DFT results

Q: What does r2SCAN+D3(BJ) give for triclinic Pd$_{8}$Cd$_{3}$Ga (P1)?
A: The density of states within about 0.4 eV of the Fermi level is 0.338 states/eV per atom and the energy of mixing from Pd2Cd and Pd2Ga in the C2/m structure is 2.044 meV/atom.

Q: What does PBEsol give for a (001) surface slab of Pt$_{2}$NiCu$_{3}$ (thickness ≈ 11 Å, indices referred to the ordered cell, Ru substituted for the outermost Cu)?
A: The work function is 5.43 eV.